{"formula": "(100)-oriented LaNiP₂V surface", "sg": "I4̄m2, #119", "case": "film thickness 3.8 Å", "xc": "PBEsol", "net magnetic moment μ [Bohr magnetons per atom]": 0.40}
{"formula": "(001)-oriented Al₂CoRu₂ surface", "sg": "I4/mmm, #139", "case": "film thickness 14.0 Å", "xc": "PBEsol", "net magnetic moment μ [Bohr magnetons per atom]": 0.53}
{"formula": "(100)-oriented Be₂Nd₂O₇Si surface", "sg": "P4̄2₁m, #113", "case": "film thickness 3.7 Å", "xc": "HSE06", "net magnetic moment μ [Bohr magnetons per atom]": 0.50}
{"formula": "(100)-oriented LaNiO₄Sr surface", "sg": "I4mm, #107", "case": "film thickness 7.6 Å", "xc": "r²SCAN", "net magnetic moment μ [Bohr magnetons per atom]": 0.14}
{"formula": "NbCo5", "sg": "Cmmm", "case": "(100) surface, 7.1 Å film", "xc": "PBEsol", "net magnetic moment μ [Bohr magnetons per atom]": 0.90}
{"formula": "(112̄0)-oriented Br₆Na₃Sm surface", "sg": "R3̄, #148", "case": "film thickness 3.7 Å", "xc": "r²SCAN", "net magnetic moment μ [Bohr magnetons per atom]": 0.50}
{"formula": "Ca2IrGaO6", "sg": "C2/m", "xc": "r²SCAN", "net magnetic moment μ [Bohr magnetons per atom]": 0.20}
{"formula": "CoCr₂Te₄", "sg": "C2/m, #12", "xc": "PBEsol", "net magnetic moment μ [Bohr magnetons per atom]": 1.01}
{"formula": "Mg2VI6", "sg": "P-31m", "case": "sheet, 2 layers", "xc": "HSE06+D3", "net magnetic moment μ [Bohr magnetons per atom]": 0.33}
{"formula": "(101̄0)-oriented CuNi surface", "sg": "P6₃/mmc, #194", "case": "film thickness 8.6 Å", "xc": "LDA", "net magnetic moment μ [Bohr magnetons per atom]": 0.12}
{"formula": "(100)-oriented matlockite-type ClGdO surface", "case": "film thickness 9.7 Å", "xc": "LDA", "net magnetic moment μ [Bohr magnetons per atom]": 2.33}
{"formula": "Mn₃MoTi₂", "sg": "P4/mmm, #123", "xc": "HISS", "net magnetic moment μ [Bohr magnetons per atom]": 0.11}
{"formula": "(101̄0)-oriented CoF₆Pt surface", "sg": "R3̄, #148", "case": "film thickness 4.3 Å", "xc": "r²SCAN", "net magnetic moment μ [Bohr magnetons per atom]": 0.54}
{"formula": "Br₃FrMn", "sg": "P6₃/mmc, #194", "xc": "Hartree-Fock", "remark": "not the ground state", "net magnetic moment μ [Bohr magnetons per atom]": 1.00}
{"formula": "FeMnNi₃Pd₂Pt", "sg": "Pm, #6", "xc": "PBEsol", "net magnetic moment μ [Bohr magnetons per atom]": 1.17}
{"formula": "(100)-oriented MnNb₂Si₂ surface", "sg": "P4/mbm, #127", "case": "film thickness 9.5 Å", "xc": "HISS", "remark": "not the ground state; doubtful", "net magnetic moment μ [Bohr magnetons per atom]": 0.50}
{"formula": "CoFe₁₀Mn₂Ni", "sg": "Amm2, #38", "xc": "SOGGA", "remark": "doubtful", "net magnetic moment μ [Bohr magnetons per atom]": 1.37}
{"formula": "(100)-oriented MnSe₄SiTl₂ surface", "sg": "I4̄2m, #121", "case": "film thickness 7.9 Å", "xc": "vdW-DF-cx", "remark": "not the ground state", "net magnetic moment μ [Bohr magnetons per atom]": 0.62}
{"formula": "CuFeSb", "case": "(112̄0) thin film, around 8 angstroms thick, outermost copper swapped out for palladium", "xc": "r²SCAN", "net magnetic moment μ [Bohr magnetons per atom]": 0.99}
{"formula": "C₂Co₂CrFe₃Y₂", "sg": "Fmmm, #69", "xc": "HSE06", "remark": "doubtful: the cell isn't fully relaxed", "net magnetic moment μ [Bohr magnetons per atom]": 1.26}
{"formula": "(100)-oriented CaFe₂PSi surface", "sg": "I4mm, #107", "case": "film thickness 3.9 Å", "xc": "WC", "net magnetic moment μ [Bohr magnetons per atom]": 0.69}
{"formula": "Hf4CoAg", "sg": "P4/mmm", "xc": "LDA", "net magnetic moment μ [Bohr magnetons per atom]": 0.00}
{"formula": "(010)-oriented Al₅CoCu₄ surface", "sg": "C2/m, #12", "case": "film thickness 4.0 Å", "xc": "PBEsol", "net magnetic moment μ [Bohr magnetons per atom]": 0.06}
{"formula": "(001)-oriented Cl₆HoNa₃ surface", "sg": "P2₁/c, #14", "case": "film thickness 10.1 Å", "xc": "PBEsol", "net magnetic moment μ [Bohr magnetons per atom]": 0.40}
{"formula": "Co₂GaTa", "sg": "Fm3̄m, #225", "xc": "HSE06", "net magnetic moment μ [Bohr magnetons per atom]": 0.50}
{"formula": "Cd₃Ce", "sg": "I4/mmm, #139", "xc": "PBEsol+SOC", "net magnetic moment μ [Bohr magnetons per atom]": 0.20}
{"formula": "(111)-oriented fluorite NpO₂ surface", "case": "film thickness 12.3 Å", "xc": "PBEsol", "net magnetic moment μ [Bohr magnetons per atom]": 1.00}
{"formula": "(112̄0)-oriented AgAlCo₂ surface", "sg": "P3m1, #156", "case": "film thickness 6.7 Å", "xc": "HSE06", "net magnetic moment μ [Bohr magnetons per atom]": 0.98}
{"formula": "Co₂Ge₃O₈", "sg": "C2/m, #12", "xc": "HSE12s", "net magnetic moment μ [Bohr magnetons per atom]": 0.46}
{"formula": "(110)-oriented Ge₃Ni₂O₈ surface", "sg": "C2/m, #12", "case": "film thickness 4.9 Å", "xc": "HSE06", "net magnetic moment μ [Bohr magnetons per atom]": 0.31}
{"formula": "(100)-oriented As₂Co₄Hf surface", "sg": "P4₂/mnm, #136", "case": "film thickness 10.4 Å", "xc": "HSE06", "net magnetic moment μ [Bohr magnetons per atom]": 1.03}
{"formula": "ilmenite FeO₃Ti", "sg": "R3̄, #148", "xc": "HSE06", "net magnetic moment μ [Bohr magnetons per atom]": 0.80}